Calculated properties

Within PET-MAD-S 1.6 (machine-learned potential), rock salt SiC is found to have a total energy with respect to the R3m structure of 794.1 meV per atom.